## Eu2O2(CN2) in P-3m1
DFT-r2SCAN results
remark: elastically unstable
calculated density: 6.05 g/cm3

## GeVF5 in C2/c
r2SCAN+U results
calculated density: 3.68 g/cm3

## Ba2AlGe3 in No. 25
DFT-r2SCAN results
calculated density: 5.11 g/cm3

## BaBi(CO3)2 in No. 15
DFT-r2SCAN results
calculated density: 5.15 g/cm3

## Ba2InRuO6 in No. 164
DFT-r2SCAN results
calculated density: 6.77 g/cm3

## WTeS in No. 216
DFT-r2SCAN results
calculated density: 8.38 g/cm3

## Ti5Ga4 in No. 193
DFT-r2SCAN results
calculated density: 5.98 g/cm3

## LaYIr2Ga4 in Amm2
DFT-r2SCAN results
remark: elastically unstable
calculated density: 9.56 g/cm3

## CaY12Ni6 in No. 204
DFT-r2SCAN results
calculated density: 4.93 g/cm3

## C12H14BiBr5N2 in No. 4
r2SCAN+rVV10 results
calculated density: 2.80 g/cm3

## CaTi2F10 in No. 5
DFT-r2SCAN results
calculated density: 2.65 g/cm3

## CsTiF4 in No. 129
r2SCAN+U results
calculated density: 4.12 g/cm3